Task: estimate the DFT-r2SCAN result for Cd2 O7 P1 V1 (space group Cm, monoclinic).
Answer: density of states effective mass for electrons 9.1 m_e, effective density of states in the conduction band at 300 K 6.9e+20 per cm³, spacing of the two lowest CBs 0.17 eV, effective mass of holes 2.3 m_e, density-of-states mass md* for holes 3.2 m_e and valence band effective density of states Nv at 300 K 1.4e+20 per cm³